With band alignment (HSE06, as a correction to r2SCAN+rVV10), we obtain for the (001) surface of Li2CdSiSe4 (space group I-42m) (against: water) (remark: about 1.3 eV more on a face of like energy) a margin for making oxygen at pH 7 by HSE06 of -0.07 eV. With band alignment (HSE06, as a correction to r2SCAN+rVV10), we obtain for the (10-2) surface of SbAs3Se6 (space group P21/m) (remark: about 0.4 eV more on a face of like energy) a margin for making oxygen at pH 7 by HSE06 of -0.22 eV. With band alignment (HSE06, as a correction to r2SCAN+rVV10), we obtain for the orthorhombic Ca2GeSe4 (1 0 0) surface (space group Pnma) (against: water) (remark: about 0.6 eV less on a face of like energy) a margin for making oxygen at pH 7 by HSE06 of 1.69 eV.